First-principles data

## Na2SrCaSb2 in P-4m2, 1/1 superlattice
DFT (PBEsol) results
remark: doubtful
harmonic average of the effective mass of holes over crystal directions: 3.543 m_0

## Ir2TeSeF2 in P3m1, 1 + 1 superlattice
mTASK results
harmonic average of the effective mass of holes over crystal directions: 1.149 m_0

## Y2InGaC2O2 in P3m1, 1/1 superlattice
DFT-LDA results
harmonic average of the effective mass of holes over crystal directions: 0.549 m_0

## PtSnO in Pca21
DFT (r2SCAN) results
harmonic average of the effective mass of holes over crystal directions: 1.110 m_0